Q: What does r²SCAN+rVV10 give for one Cd atom on free-standing pristine monolayer GaSe (remark: not checked against measurements)?
A: The energy barrier for passing through the monolayer from the landing site is 2.22 eV.

Task: estimate the ωB97X-D3(BJ) result for the gas-phase reaction of RuF5 with HN(CH3)2 to form Ru(N(CH3)2)F4 by proton transfer and HF elimination.
Answer: ΔS_rxn at 298 K and 1 bar -31.3 J/(mol K) and ΔZPVE from reactants to products -7.5 kJ mol⁻¹

Task: estimate the TASK on r²SCAN+rVV10 geometries result for a polar o-phase (Pca21) Hf0.5Zr0.5O2 (111) layer between two grounded Pt (111) contacts (10 cation planes thick, ordered alloy, fcc Pt strained to fit the film, abrupt single-domain model, polarization counted from cubic fluorite) (remark: the same calculation in r2SCAN+rVV10 missed its lab check; an electrode reconstructed; includes any change in the interface's bonding).
Answer: change in electron Schottky barrier height on polarization reversal (P away from minus toward the electrode) 0.05 eV

Q: What does ωB97M-V//ωB97X-D3(BJ) give for gaseous W(PF3)4 (name: tetrakis(trifluorophosphine)tungsten) (remark: not checked against measurements)?
A: The IP_vert is 8.67 eV, the adiabatic ionization potential is 8.07 eV, the vertical electron affinity EA_v is 2.19 eV, the AEA is 2.55 eV and the VDE of the anion is 2.87 eV.

Q: What does r2SCAN give for antipolar orthorhombic (Pbca) Hf0.5Zr0.5O2 (clamped to the polar phase's (011) plane at -1% biaxial strain, in its own lowest orientation, one quasi-random Hf16Zr16O64 cell) (remark: not checked against measurements)?
A: The energy difference from the polar Pca2_1 film, E − E_film(Pca2_1) is -15.8 meV per formula unit.

Q: What does DD-r²SCAN give for Li on Ga's site next to Si on Ga's site in beta-Ga2O3 (space group C2/m) (in its lowest form at each charge) (remark: the supercell may bias an open shell's anisotropy; not checked against measurements)?
A: The lowest of the three principal elastic dipole components, charge +1, Fermi level pinned to the VBM (positive = lattice dilation) is -5.7 eV, the intermediate principal double-force moment of the defect (elastic dipole, positive = expansive), charge +1, Fermi level at the top of the valence band is -2.9 eV and the P_max(q = +1, EF = E_VBM), largest eigenvalue of the elastic dipole tensor (positive = expansion) is -0.5 eV.

Q: What does HISS give for a •Al≡N3 dangling bond with the Al replaced by Ge, near the interface of Si3N4 on polar-face Al0.25Ga0.75N (0.7 Å into the Al0.25Ga0.75N from interface 1, the metal face, (0001), of Al0.25Ga0.75N against Si3N4) (remark: one site in one model; shallow levels aren't counted; the defect moves or rebonds away from this site)?
A: The stable charge state q at EF = EV (Al0.25Ga0.75N) is 2 e and the stable charge q at the Al0.25Ga0.75N conduction-band edge Fermi level position is 0.00 e.

Q: What does DD-r²SCAN give for Al on Si's site next to Al on Si's site in β-Si3N4 (space group P63/m) (in its lowest form at each charge) (remark: not checked against measurements)?
A: The acceptor ionization energy (0/−1) is 0.80 eV, the pressure coefficient of ε(0/-1) − EV is 17 meV/GPa and the d(EC − ET)/dp, 0/-1 level is -3 meV/GPa.

Task: estimate the RPBE//rev-vdW-DF2 result for CH3F adsorbed on Al-terminated NiAl(100) (remark: the same calculation in rev-vdW-DF2 missed its lab check).
Answer: adsorption energy E_ads (negative = bound) -0.01 eV and formation energy relative to CH4(g), HF(g) and H2(g) 1.20 eV

Task: estimate the DD-PBE0 on HSE06 geometries result for the Li_Ga-Be_i associate in GaN (charge +1, spin 1/2, about Cs symmetry, nucleus: Ga with 4 N at 1.89 to 2.03 Å and 1 Li at 2.28 Å, 2.03 Å from the atom with the most spin) (remark: the isotropic part lacks core polarization).
Answer: Fermi contact term for ⁶⁹Ga -89.2 MHz and dipolar hyperfine coupling T(⁶⁹Ga) (A∥ = A_iso + 2T) 3.70 MHz

Task: estimate the HSE06 result for Ga on Al's site near the interface of amorphous Al2O3 on amorphous InGa3Zn2O8 (5.1 Å into the amorphous Al2O3 from interface 1, at a site bonded to 6 O) (remark: one site in one model).
Answer: total spin magnetisation in charge state +1 1 μB, minimum bond length at the Ga atom (Ga–O bond), charge state +1 1.859 Å, q_IAO(Ga), charge state +1 1.16 e and maximum Hirshfeld spin moment on a single atom (O), charge state +1 0.63 μB

Q: What does a mean-field microkinetic model on r²SCAN+rVV10//rev-vdW-DF2 (worse than guessing on published processes) give for AB-type thermal ALD of HfSi (A = HfF4, B = Si3H8) on Si-terminated HfSi(210) (lattice constants b < c < a) (doses: 10 Pa for 2 s then 100 Pa for 10 s, with 5 s purges) (remark: this model missed its lab check; some by-products' volatility is assumed; no growth of HfSi; that may be false, as this functional puts deposition too far uphill)?
A: The net areal density of Hf atoms added per cycle at 400 °C is 0.00 atoms/nm² and the net areal density of Si atoms added per cycle at 400 °C is 0.00 atoms/nm².

Q: What does r2SCAN give for an N dangling bond (backed by two Si and one Ga) with added F near the interface of Si3N4 on the polar faces of GaN (1.1 Å into the amorphous Si3N4 from interface 1, the Ga face, (0001), of GaN against Si3N4) (remark: one site in one model; the site was built around H, so may be tight; a lower structure may be missing; the passivant doesn't stay bonded at the defect; the defect moves or rebonds away from this site; not checked against measurements)?
A: The ΔE(passivation) with F2 molecules as the source or sink of atoms, for εF at midgap in GaN (negative values exothermic) is -1.68 eV and the reaction energy for defect + HF → passivated defect + 1/2 H2 (negative if exothermic), Fermi level at midgap of GaN is 1.14 eV.

Task: estimate the r2SCAN result for BP (F-43m) with Te on 3.12% of the P sites (1.3×10²¹ cm⁻³) (periodic array of neutral dopants, at the undoped r2SCAN lattice, no spin-orbit coupling) (remark: not checked against measurements).
Answer: electron–dopant coupling strength (RMS matrix element × cell volume, Δk = 0.69 Å⁻¹, 0.04 eV from the CB edge) 14 eV Å³

Task: estimate the detailed balance with unit sticking on rev-vdW-DF2 result for HF adsorbed on Al-terminated D023-ZrAl3(110) (remark: this method missed its lab check on binding energies; some starts fell apart, so it may be short-lived).
Answer: log10 k_des (s⁻¹) at 200 °C 11.5, log10 k_des (s⁻¹) at 300 °C 11.9 and log10 k_des (s⁻¹) at 400 °C 12.2

Task: estimate the HSE06 on r²SCAN geometries result for an O atom (bonded to 1 In and 2 Ga at 1.85 to 2.02 Å) in amorphous indium gallium oxide with an atomic In:Ga ratio of 1:5 (defect-free, quenched sample 8) (remark: such values missed their lab check; a learned potential made the glass).
Answer: ¹⁷O C_Q 5.63 MHz

Task: estimate the HSE06-D3(BJ)//r²SCAN+rVV10 result for the reaction Pb* + 2 F* + C2H6(g) → Pb vacancy + PbF(C2H5)(g) + HF(g) at a top Pb atom (originally bonded to 7 F) on β-PbF2(111) (1.35 nm² cell) (remark: r2SCAN+rVV10 missed its lab check on which materials etch; may include a rearrangement of the surface; the vacancy's form may be peculiar to r2SCAN+rVV10).
Answer: overall reaction energy per atom removed 4.70 eV

Q: What does RPBE on r²SCAN+rVV10 geometries give for a shorted metal-ferroelectric-metal structure of Pca2_1 HfO2(001) with Mo(110) as top and bottom electrodes (8 cation planes thick, bcc Mo strained to fit the film, abrupt single-domain model, polarization counted from cubic fluorite, with 1/2 H added for each outermost cation at its top interface) (remark: not checked against measurements)?
A: The difference in electron barrier height averaged over both contacts (upward minus downward polarisation) is 0.01 eV and the energy per unit area for upward polarization relative to downward is -0.09 J m-2.

Task: estimate the PBEsol ΔSCF on HSE06 geometries result for an O atom (bonded to 3 Hf at 2.01 to 2.21 Å; 2.9 Å from the defect's centre; 2.9 Å into the amorphous HfO2 from the SiO2/HfO2 interface nearest the channel's upper face) at an O vacancy (charge 0; 3.5 Å into the amorphous HfO2 from the SiO2/HfO2 interface nearest the channel's upper face) in a stack of HfO2/SiO2/(110) Si heterostructure (remark: atoms' shifts narrowly missed their lab check; one small model of the interface; includes this model's interface dipole; not converged with the cell's size).
Answer: O 1s XPS peak shift on the binding-energy scale, measured from the mean position inside the defect-free amorphous SiO2 covering the top of the channel -1.75 eV and initial-state (ground-state) contribution to the O 1s CLS vs. the mean line in defect-free amorphous SiO2 on the upper face of the channel -0.36 eV

Q: What does ωB97M-V/SMD//B3LYP-D4 give for aqueous-phase scission of the molybdenum–oxygen bond in MoO2(OH)-OMoO2OH (a molecular model for MoO3) by the F⁻ ion (6 further explicit waters, etchant at 1 mol/L, a path on which the metal first binds the new group) (remark: this method missed its lab check; rough, as its top isn't a saddle; the metal has fewer neighbors than in many solids, so may react far more easily than its film; the metal may hold too few waters; ωB97M-V's barriers on metals are below measured ones; forms with a further bridge, which can be much lower, were left out)?
A: The maximum Gibbs energy rise from the reactants or any minimum to a later transition state at 25 °C is 43.0 kJ mol⁻¹ and the log₁₀(k_TST/s⁻¹) per bond (25 °C, [etchant] = 1 M) is 5.3.

Task: estimate the HSE06-D3(BJ)//r²SCAN+rVV10 result for the etch step CH3Cl(g) → CH3 (on 1 Si) + Cl (on 1 Si) (CH3Cl breaking its C-Cl bond) on Si(111)-(2×2) adatom and rest-atom structure, clean (1.54 nm² cell) (remark: not checked against measurements).
Answer: adsorption energy of the reactant in the initial state, negative when bound -0.42 eV and reaction energy referenced to the separated reactants -3.51 eV

Task: estimate the HSE06 band edges on the r²SCAN+rVV10 line-up result for a shorted capacitor of wurtzite AlN (0001) between Nb(111) electrodes (8 cation planes thick, bcc Nb strained to fit the film, abrupt single-domain model) (remark: this method missed its lab check; an electrode reconstructed).
Answer: Φn (P pointing away from the interface) 2.55 eV, φBn at the interface where P points from the film into the electrode 2.77 eV, hole SBH at the interface on the tail side of the polarization vector 3.12 eV and Φp (P pointing toward the interface) 2.90 eV

Task: estimate the r2SCAN result for the recoil ejection of SO3 from the surface of monolayer of MoS2, then modified (added O: 5.7 per nm²) (kick along the outward normal to the group SO3 as a whole with ligands that it shared with its neighbours, which has 1 S-Mo, 1 S-O and 1 O-Mo bonds to the surface and whose S lies 1.18 Å below the highest atom, 1.40 nm² cell at 0 K) (remark: on a coarse k-mesh that may miss the band edges).
Answer: calculated initial band gap of the slab (before the kick) 0.79 eV

Task: estimate the r²SCAN-D4//ωB97X-D3(BJ) result for gaseous Mo(vtms)(CO)5 (name: pentacarbonyl(vinyltrimethylsilane)molybdenum) (remark: not checked against measurements).
Answer: IP_vert 8.01 eV, adiabatic ionization potential 7.82 eV, adiabatic electron affinity EA_ad (anion fragments into a weakly bound complex) 1.12 eV and vertical detachment energy of the anion (weakly bound fragments) 2.21 eV